CoPt2Cu4 (Immm), (100) surface, 6.7 Å film
functional: DFT (r2SCAN)
calculated band gap: 0.0 eV

α-copper pyrovanadate, (010) surface, 10.2 Å film
functional: hybrid DFT (HSE06)
remark: not the ground state
largest spin moment on one atom: 0.773 μB

Y4IrSi7 (Cmmm), close pair
functional: optB88-vdW
density of states within about 0.4 eV of the Fermi level: 0.433 states/eV per atom

SnHf2S3Se3 (P3m1, trigonal), neutral Se antisite on the S site (site 1 of 3), 63-atom cell, from the pure elements
functional: HSE06+D3(BJ)
remark: doubtful: it includes the strain energy of another functional's geometry
formation energy: 0.4 eV

FeTaTi2 (P4/mmm, tetragonal), (110) surface, 6.3 Å film
functional: r2SCAN+rVV10
work function: 4.4 eV

Zn3Ti2Hf (P4/mmm, tetragonal), (110) surface, 8.9 Å film
functional: DFT (PBEsol)
work function: 4.5 eV

lanthanum orthoantimonate (LaSbO4) (C2/c, monoclinic), (001) surface, 8.2 Å film
functional: DFT (r2SCAN)
electron affinity: 3.3 eV

Y2SrF8 (C2/m, monoclinic)
functional: DFT (LDA)
mean electron effective mass: 0.73 electron masses

CsLiCuAgBr4 (C2)
functional: hybrid DFT (HSE06)
energy of mixing from CsLiCu2Br4 and CsLiAg2Br4 in the I222 structure: 1.197 meV/atom

AlHf6As2 (P-62m, hexagonal)
functional: DFT (r2SCAN)
lattice constant a: 7.248 Å
lattice constant c: 3.850 Å
density: 11.83 g/cm³
mean distance to the nearest neighbour: 2.765 Å
shortest distance between two atoms: 2.653 Å

Zn3MgS4 (Cm, monoclinic), (010) surface, 5.8 Å film
functional: DFT (PBEsol)
electron affinity: 3.3 eV

In8AuY2 (Cmmm, orthorhombic), Y-site La, 1 in 6
functional: WC
density of states within about 0.4 eV of the Fermi level: 0.423 states/eV per atom

AlRh3Ca2 (R-3m, rhombohedral)
functional: AM05
density of states within about 0.4 eV of the Fermi level: 0.690 states/eV per atom

silver arsenate (Ag3AsO4) (P-43n, cubic), Ag-site Hg, 8.33% Hg
functional: DFT (r2SCAN)
lattice constant a: 6.162 Å
mean distance from the doped site to its 4 nearest neighbours: 2.397 Å
change in volume per atom: 1.108 %

VFeNiZn3 (I4/mmm)
functional: DFT (LDA)
remark: doubtful
net magnetic moment: 0.4 μB per atom

SnV8 (I4/mmm, tetragonal)
functional: DFT (r2SCAN)
calculated band gap: 0.0 eV

TiHf2S5Se, neutral S-site vacancy (site 3 of 5) in a sheet, 27-atom cell, from the pure elements
functional: PET-OMat-S (machine-learned potential)
formation energy: 2.6 eV

chalcopyrite zinc tin phosphide, Sn-site Cr, 1 in 8
functional: DFT (PBEsol)
net spin moment of the cell: 2 μB
largest spin moment on one atom: 1.937 μB

InAl5As5Sb (Pm), Se substituting for As (site 2 of 5), 1 in 20
functional: MACE-MPA-0 (machine-learned potential)
substitution energy: -0.4 eV

Cs3RbCd2Pb2 (Pm), Tl substituting for Pb (site 2 of 2), 1 in 8
functional: hybrid DFT (HSE06)
lattice constant a: 7.402 Å
lattice constant b: 7.096 Å
lattice constant c: 7.632 Å
mean distance from the doped site to its 2 nearest neighbours: 2.906 Å
change in volume per atom: 0.341 %

InCd2SbO6 (R3, rhombohedral), Cd-site Li (3-fold site), 1 in 6
functional: hybrid DFT (HSE06)
calculated widest gap near the Fermi level: 2.397 eV
calculated gap between filled and empty levels: 0.000 eV
net spin moment of the cell: 1 μB
largest spin moment on one atom: 0.172 μB

AlCu4Sc5 (P4/mmm, tetragonal), (101) surface, 12.6 Å film
functional: r2SCAN+D3(BJ)-ATM
work function: 3.6 eV

Sn2S3Se (Cm)
functional: r2SCAN+D3(BJ)
lattice constant a: 13.65 Å
lattice constant b: 3.702 Å
lattice constant c: 6.404 Å
density: 4.789 g/cm³
mean distance to the nearest neighbour: 2.592 Å
β of the conventional cell: 117.9 °

Bi2Pb2S5 (P-3m1, trigonal)
functional: DFT (LDA)
mean electron effective mass: 0.22 electron masses